formula	symmetry	case	method	result
thallium lead thorium sulfide (Tl2PbThS4)	P2/m	-	r2SCAN shifted to the HSE06 gap + SOC	n (λ = 589 nm, E at 35° to c) 3.23; n(589 nm) at 53° from the a axis 3.41; refractive index for 589 nm light polarised parallel to the b-axis 3.48
W2RhIr5 intermetallic	Amm2	193Ir Mössbauer parameters	DFT-r2SCAN	average isomer shift relative to Ir metal 0.50 mm/s